{"compound": "CaO6SrTi2", "space_group": "No. 121", "method": "r²SCAN", "remark": "doubtful: the cell and its end members may not have kept one structure", "energy of mixing from SrTiO3 and CaTiO3 in the I4/mcm structure [meV/atom]": 7.898}